DFT results

1. Pd₈Ga₂Al (C2/m): r²SCAN plasma energy ħω_p 4.90 eV, square root of the mean-square Fermi velocity 6.17 ×10⁵ m/s, resistivity–mean free path product (ρλ) 13.7 ×10⁻¹⁶ Ω m², minimum plasma frequency 4.75 eV, Drude plasma energy (maximum over directions) 5.17 eV, product of bulk resistivity and mean free path (ρ_0λ) along the optimal axis 11.9 ×10⁻¹⁶ Ω m²